Calculated properties

Calculations on Tl4CdI6 (P4/mnc) with r2SCAN+rVV10 and r2SCAN yield an average ħω_LO of 11 meV. Calculations on Zn₂CaAs₂ (#164) with r²SCAN yield an average ħω_LO of 30 meV. With r2SCAN+rVV10 and r2SCAN, we obtain for CdMg₃Te₄ (#115) an average ħω_LO of 29 meV. Calculations on Zn₂SrP₂ (#164) with r²SCAN yield an average ħω_LO of 37 meV. With r2SCAN+rVV10 and r2SCAN, we obtain for skippenite (Bi₂TeSe₂) (#166) an average ħω_LO of 17 meV. With r²SCAN, we obtain for 6H-zinc selenide an average ħω_LO of 31 meV. Calculations on AgGaSiSe4 (I-4) with r2SCAN+rVV10 and r2SCAN yield an average ħω_LO of 29 meV. Calculations on Mo₃Se₂S₄ (#156) with r2SCAN+rVV10 and r2SCAN yield an average ħω_LO of 39 meV. Calculations on InSmBa₃S₆ (#167) with r2SCAN+rVV10 and r2SCAN yield an average ħω_LO of 33 meV. Calculations on SrAg2SnSe2S2 (C2) with r2SCAN+rVV10 and r2SCAN yield an average ħω_LO of 19 meV. With r²SCAN, we obtain for Cu3ScS3 (R-3) an average ħω_LO of 37 meV. With r²SCAN, we obtain for Na2NiH6 (Fm-3m) an average ħω_LO of 41 meV. Calculations on α-vanadium(V) oxide (#59) with r2SCAN+rVV10 and r2SCAN yield an average ħω_LO of 88 meV. With r2SCAN+rVV10 and r2SCAN, we obtain for Y₂CaSe₄ (#74) an average ħω_LO of 30 meV. With r²SCAN, we obtain for IrNb₃P₆O₂₄ (#146) an average ħω_LO of 84 meV. With r²SCAN, we obtain for dysprosium(III) sulfide (#62) an average ħω_LO of 37 meV. Calculations on In₄Bi₂S₉ (#11) with r2SCAN+rVV10 and r2SCAN yield an average ħω_LO of 25 meV. With r2SCAN+rVV10 and r2SCAN, we obtain for dicesium disulfide (#71) an average ħω_LO of 20 meV. Calculations on ZnGaAsS (R3m) with r²SCAN yield an average ħω_LO of 38 meV. Calculations on ZrScAgS₄ (#74) with r²SCAN yield an average ħω_LO of 36 meV. With r²SCAN, we obtain for ZrNa₂Se₃ (#12) an average ħω_LO of 29 meV. Calculations on montroydite (HgO) (Pnma) with r2SCAN+rVV10 and r2SCAN yield an average ħω_LO of 37 meV. With r²SCAN, we obtain for BeCd₄S₅ (#82) an average ħω_LO of 38 meV. Calculations on magnesium gallate (#91) with r²SCAN yield an average ħω_LO of 83 meV. With r²SCAN, we obtain for BaGeN₂ (#64) an average ħω_LO of 45 meV. Calculations on TiS3 (Cmcm) with r2SCAN+rVV10 and r2SCAN yield an average ħω_LO of 41 meV. With r2SCAN+rVV10 and r2SCAN, we obtain for ErRbS₂ (#166) an average ħω_LO of 35 meV. Calculations on scheelite-type silver pertechnetate with r²SCAN yield an average ħω_LO of 29 meV. Calculations on calcium orthogermanate (#70) with r²SCAN yield an average ħω_LO of 64 meV. Calculations on Pr2Sn2O7 (Fd-3m) with r²SCAN yield an average ħω_LO of 61 meV. Calculations on AgGaOS (P21/c) with r²SCAN yield an average ħω_LO of 33 meV. Calculations on MgAs₂Se₄ (#166) with r2SCAN+rVV10 and r2SCAN yield an average ħω_LO of 24 meV.